{"compound": "amine-functionalized monoclinic HfO2(001) bearing 3.8 bridging NH2 and 3.8 bridging OH groups per square nanometer", "system": "surface Hf atom (bonded to 6 O and N; 1.6 Å below the surface's top heavy atom; one of 4 alike)", "method": "r2SCAN ΔSCF on r2SCAN+rVV10 geometries", "remark": "its lab check passed, but had no case like this; the surface is metastable, as it has a lower form; less sure for a transition metal in a compound", "Hf 4f7/2 BE shift from the substrate signal [eV]": 0.01, "Hf 4f7/2 CLS in the initial-state approximation, relative to the substrate peak [eV]": -0.13, "final-state (screening) contribution to the Hf 4f7/2 binding energy shift from the substrate line [eV]": 0.14}
{"compound": "Si(100)-(2×1), with one H on each dimer atom", "system": "Hf atom (in C12H30HfN3; bonded to 3 N, and to Si of the surface) of the adsorbed product of the step Si-H* + Hf(NEt2)4 → Si-Hf(NEt2)3* + HNEt2, coverage 0.85 per nm²", "method": "HSE06 ΔSCF on r2SCAN+rVV10 geometries", "remark": "not checked against measurements; the product may have lower forms; less sure for a transition metal in a compound", "core-level Hf 4f7/2 binding-energy shift (relative to Hf bonded to 4 N in gaseous Hf(NEt2)4) [eV]": -0.01}